First-principles data

Formula & System & Functional & Remark & Result \\
\hline
Si(100)-p(2×2) (clean, buckled dimers) & Ta atom (bonded to 4 N, and to Si of the surface) of intact adsorbed Ta(NtBu)(NEt2)3, coverage 0.42 per nm² & r2SCAN ΔSCF on r2SCAN+rVV10 geometries & not checked against measurements; at best metastable, as a reacted form is lower; less sure for a transition metal in a compound & initial-state part of the Ta 4f7/2 shift (relative to Ta bonded to 4 N in gaseous Ta(NtBu)(NEt2)3) 2.47 eV \\
regular O atom near the interface of SiO2 on Si0.5Ge0.5(001) strained to Si & 0.1 Å into the Si0.5Ge0.5 from interface 2, total charge +1, reaction: H in a bond of the channel → H on the interface's O & r2SCAN + harmonic transition-state theory & one path at one site in one model; more than one step, with one saddle converged; only H's modes are counted; no tunnelling; not checked against measurements & KIE (k$_{H}$/k$_{D}$) of the forward reaction at 125 °C 2.6; KIE (k$_{H}$/k$_{D}$) of the forward reaction at 400 °C 1.8; k$_{H}$/k$_{D}$ for the reverse reaction at 125 °C 5.9; k$_{H}$/k$_{D}$ for the reverse reaction at 400 °C 2.8 \\
adsorbate-free W (110) facet & Cl atom (bonded to Ti, and to W of the surface; one of 4 alike) of intact adsorbed TiCl4, coverage 0.88 per nm² & RPBE ΔSCF on r2SCAN+rVV10 geometries & its lab check passed, but had no case like this; at best metastable, as a reacted form is lower & Cl 2p3/2 BE (vs. E$_{F}$, one-point calibration to experiment) 198.82 eV \\
AlN (aluminum nitride) & complex formed by Al-site Ge and Al-site Zr, charge +1, spin 1/2, about Cs symmetry, nucleus: Al with 4 N at 1.87 to 1.93 Å, 3.0 Å from the atom with the most spin & DD-PBE0 on HSE06 geometries & this charge is never the stable one; the isotropic part lacks core polarization & isotropic component of the aluminum-27 hyperfine interaction 21.1 MHz; ²⁷Al dipolar hyperfine coupling b (A$_{∥}$ = a$_{iso}$ + 2b) 0.38 MHz \\
atomic O adsorbed on Mo(110) precovered with 1.1 PhMe per nm² & 1.75 nm² cell & RPBE//rev-vdW-DF2 & the same calculation in rev-vdW-DF2 missed its lab check on clean surfaces; the clean surface's cell may differ in width & change in adsorbate binding energy from the clean surface (positive = weakened, negative = strengthened) 0.05 eV \\
bare θ-TaN(0001), ending in Ta & surface Ta atom (bonded to 3 N and H, and to C of the adsorbate; level with the adsorbate-free surface's top heavy atom; one of 2 alike) beside reacted SiMe3Cl (split into C2H6Si (on Ta), CH3 (on Ta) and Cl (on Ta)), coverage 1.12 per nm² & PBEsol ΔSCF on r2SCAN+rVV10 geometries & its lab check passed, but had no case like this; the surface is metastable, as it has a lower form; other products may be lower & binding energy offset of the tantalum 4f7/2 photoemission peak from the substrate's own peak -0.68 eV \\
Si vacancy with added 3 H near the interface of pseudomorphic Si0.5Ge0.5 on Si(001) & 3.4 Å into the Si from interface 1 & DFT-HSE06 & one site in one model & total spin magnetisation in charge state 0 1 μ_B; largest local magnetic moment by Hirshfeld analysis, on Si, charge state 0 0.49 μ_B \\
amorphous indium gallium zinc oxide with an atomic ratio of In:Ga:Zn = 3:1:1 & In atom (with a share of the trapped electrons; neighbours O at 2.12, 2.13, 2.27 and 2.38 Å; nearest metal Ga at 2.76 Å; 1.62 Å from the defect) at an O vacancy (charge 0; the missing O was bonded to 2 In and 1 Ga; nearest metals In at 1.6 Å, Ga at 1.7 Å, In at 2.2 Å, In at 3.1 Å and Zn at 3.5 Å) & LAK on r2SCAN geometries & such values missed their lab check, which had only other elements; a learned potential made the glass; the sign means little, as η is near 1 & ¹¹⁵In quadrupolar coupling constant C_Q -310 MHz; asymmetry η$_{Q}$ of the quadrupole coupling tensor 0.99 \\